| compound | symmetry | functional | result |
|---|---|---|---|
| AuYTe₂ | No. 8 | r²SCAN+rVV10 | formation energy relative to the convex hull 43 meV per atom; cohesive energy Ec 4.32 eV per atom; density ρ 7.53 g/cm³; formation energy per atom including spin-orbit coupling -1.026 eV per atom |
| CaSO₄ | No. 88 | DFT-r2SCAN | mh* (ab plane) 5.7 mₑ; hole effective mass along c 6.4 mₑ |